a-InGaZnO4 (low density, 5.53 g/cc), Ga atom (bonded to 5 O; to 4 O without the defect; 2.38 Å from the defect) at interstitial H (charge -1; as a hydroxyl; nearest metals Ga at 2.4 Å, In at 2.8 Å, In at 2.8 Å, Ga at 2.9 Å and Zn at 2.9 Å)
functional: DFT-r2SCAN
remark: not checked against measurements; a learned potential made the glass; it may ionize in a larger cell; metals trap two of the electrons, and in HSE06 such forms are almost never as stable as charge +1; includes a lasting rearrangement of the glass; without the cell's charged background, about 0.2 eV higher per unit of positive charge; with the core hole its sign may differ
initial-state gallium 1s core-electron binding energy minus its mean value in the film without defects: -0.15 eV
ΔEB(Ga 1s, initial state) with respect to the same site in the defect-free cell: -0.30 eV